Calculated properties

crystal & symmetry & theory & Fermi-level density of states g(EF) in the presence of SOC [per eV per atom] \\
\hline
FrReBr6 & C2/c & r2SCAN+rVV10 & 0.53 \\